Simulation summary

trigonal ordered Ga0.75Al0.25Se (space group P3m1), substitutional As impurity at the Se site (As_{Se}) (site 5 of 8), 1 in 24
functional: r2SCAN0
remark: doubtful
net spin magnetic moment per cell: 0.500 Bohr magnetons
largest on-site spin moment: 0.152 Bohr magnetons